Task: estimate the DFT (r2SCAN) result for a neutral Ta vacancy in a sheet of TaOI2 (32-atom cell, chemical potentials of the pure elements).
Answer: formation energy 6.0 eV

Task: estimate the SOGGA result for a neutral Ag vacancy in AgAuAl2O4 in P-6m2 (32-atom cell, from the pure elements).
Answer: formation energy 0.5 eV